DD-PBE0 on HSE06 geometries gives the O_i-Cl_O associate in monoclinic zirconium(IV) oxide (P2_1/c, no. 14) (charge -2, spin 1/2, on the O site with 3 Zr at a mean 2.09 Å, about C1 symmetry, nucleus: Zr with 7 O at 2.05 to 2.21 Å, 3.38 Å from the atom with the most spin) (remark: hardly checked against measurements for such a metal; the orbital term is left out, and may be large; the isotropic part lacks core polarization) a Zr-91 spin-dipolar hyperfine constant A_dip (A∥ = A_iso + 2A_dip) of 0.65 MHz.

r2SCAN on HSE06 geometries gives the point defect Ta_Hf in hafnium zirconate (Pc, no. 7) (polar orthorhombic phase, Hf and Zr in alternate (001) planes, charge -2, spin 1/2, about C1 symmetry, nucleus: Zr with 7 O at 2.04 to 2.25 Å, 3.4 Å from the atom with the most spin) (remark: hardly checked against measurements for such a metal; this charge is never the stable one; the isotropic part lacks core polarization; in a test radical the isotropic part was over 25% off the all-electron value) a Zr-91 spin-dipolar hyperfine constant A_dip (A∥ = A_iso + 2A_dip) of 0.88 MHz.

hybrid DFT (HSE06) gives the point defect La_Zr in zirconium(IV) silicate (I4_1/amd, no. 141) (charge +1, spin 1, about C1 symmetry, nucleus: Zr with 8 O at 2.05 to 2.31 Å, 2.11 Å from the atom with the most spin) (remark: the defect's images may have set the spin's place; the isotropic part lacks core polarization) a Zr-91 spin-dipolar hyperfine constant A_dip (A∥ = A_iso + 2A_dip) of 0.23 MHz.

r2SCAN on HSE06 geometries predicts that the H_i-Zr_Al associate in aluminium nitride (charge -1, spin 1/2, about Cs symmetry, nucleus: Zr with 1 H at 1.85 Å and 5 N at 2.09 to 2.81 Å, part of the defect and with the most spin) (remark: hardly checked against measurements for such a metal; the orbital term is left out, and may be large; the isotropic part lacks core polarization; in a test radical the isotropic part was over 25% off the all-electron value) has a Zr-91 spin-dipolar hyperfine constant A_dip (A∥ = A_iso + 2A_dip) of -12.5 MHz.